First-principles data

| compound | space group | functional | cell volume per atom [A^3/atom] |
|---|---|---|---|
| MnFe2TiO6 (manganese iron titanium oxide) | R3 | r²SCANh | 10.3 |
| NaV2Co2Sb3 | P3m1 | DFT (r2SCAN) | 19.6 |
| Cs5Rb4AuO (cesium rubidium gold oxide) | Cmcm | DFT (r2SCAN) | 74.5 |
| LiGeTe2 | P-1 | DFT (r2SCAN) | 29.3 |
| KLuMg6S8 (potassium lutetium magnesium sulfide) | Fm-3m | DFT (r2SCAN) | 19.5 |
| Mg2VN2F | P63/mmc | DFT (r2SCAN) | 9.8 |
| MgTiF6 | R-3 | DFT (r2SCAN) | 13.2 |
| HgWS2 (mercury tungsten sulfide) | R3m | r²SCAN+rVV10 | 20.3 |
| CdSiSb2 | I-42d | hybrid DFT (HSE06) | 30.2 |
| MgAl2SiAs4 | Pc | r²SCANh | 23.1 |
| Zr10Al9C16 (zirconium aluminum carbide) | P63/mmc | DFT (PBEsol) | 12.1 |
| ordered Mg0.75Cd0.25Te | Pmn21 | hybrid DFT (HSE06) | 34.2 |